Computed values

crystal & case & method & remark & result \\
\hline
hydroxylated m-HfO$_{2}$($\bar{1}$11) with terminal and bridging OH coverages of 2.3 and 2.3 nm⁻² & Zr atom (bonded to 3 N and 5 C) of intact adsorbed ZrCp(NMe2)3, surface concentration Γ = 0.76 nm⁻² & r2SCAN on r2SCAN+rVV10 geometries & - & Bader charge of Zr (ground state) 2.28 e; Bader charge of Zr (with the core hole, counting its charge) 2.14 e; adsorbate's gain of Bader electrons with the core hole (which overstates the charge transfer) 0.13 \\
formation of Zn(C$_{2}$H$_{5}$)* and hfac* from Zn(C$_{2}$H$_{5}$)(hfac)* on the Ru(0001) substrate & hfac: hexafluoroacetylacetonate & r2SCAN+rVV10//rev-vdW-DF2 & the same calculation in rev-vdW-DF2 missed its lab check; the saddle has no imaginary mode on a rigid slab & activation barrier from the adsorbed reactant 0.27 eV; energy of the transition state relative to the gas-phase reactant -3.41 eV \\
reaction CoCp2* → Co(Cp)* + (Cp)* on Al/Co-terminated CoAl(110) & - & harmonic transition-state theory on r2SCAN+rVV10//rev-vdW-DF2 & the same calculation in rev-vdW-DF2 missed its lab check on barriers; the program warned about an electronic state; the saddle has no imaginary mode on a rigid slab; the energy of spin polarization is rev-vdW-DF2's; DFT didn't follow the whole path; the slab's lower magnetic state isn't used & log10 of the forward rate constant in s⁻¹ (200 °C) 2.1; log10 of the forward rate constant in s⁻¹ (300 °C) 3.9; log10 of the forward rate constant in s⁻¹ (400 °C) 5.2 \\
wurtzite zinc oxide & Mg dopant on a Zn site neighboring a Na dopant on a Zn site (Mg$_{Zn}$–Na$_{Zn}$), charge -1, atom: Mg with 4 O at 1.91 to 1.97 Å, part of the defect & HSE06 ΔSCF on r2SCAN geometries & such values missed their lab check, which had only other elements; the frozen core may make Mg's shifts 10 to 20% too large & core-level Mg 2p binding-energy shift (relative to Mg on Zn's site at charge 0) -0.58 eV \\